Calculations on trigonal Sn₂ZnTe₃ (tin zinc telluride) in #164 with PET-MAD-S 1.6 (machine-learned potential) (remark: without LO-TO splitting) yield a highest optical phonon frequency at Γ of 130 cm-1.